First-principles data

| Crystal | Space group | Case | Theory | Remark | Average DOS within approximately ±0.4 eV of the Fermi level [states/eV per atom] |
|---|---|---|---|---|---|
| beta-MoB2 | R-3m, No. 166 | Ti_Mo, 1 out of 8 | r2SCAN+SOC | - | 0.277 |
| PtBiSe | Pmn21 | - | r²SCAN | doubtful: the average over energy may be far from the value at the Fermi level itself, and can even change the other way | 0.445 |
| Zr3Ni2Si4 | C2/m | Nb substituting for Zr (13-fold site), 1 in 9 | r²SCAN | - | 0.386 |
| Hf4AlC2Sb | P-6m2, No. 187 | - | GGA-PBEsol | - | 0.372 |
| CuBi2S4 | C2/m, No. 12 | - | r²SCAN | - | 0.435 |
| Y3CuAl3 | P-1, No. 2 | Ga_Al (next to 2 Al), 1 out of 12 | r2SCAN+SOC | - | 0.721 |
| Pd2Al | Pnma, No. 62 | Li_Al, 1 out of 8 | GGA-PBEsol | - | 0.352 |
| MoAl4 | P1, No. 1 | Si_Al (site 2 of 7), 1 out of 24 | r²SCAN | - | 0.275 |
| LuAuAl | P31m | Y substituting for Lu, 1 in 9 | r²SCAN | - | 0.457 |
| La2RhPt3Si4 | C222, No. 21 | Ca_La, 1 out of 6 | HSE12 | - | 0.346 |
| Ca2Au2PSb | P3m1, No. 156 | Te_Sb, 1 out of 9 | HSE | doubtful | 0.191 |
| NbTi2SnS8 | C2 | - | HSE06+D3(BJ) | - | 0.243 |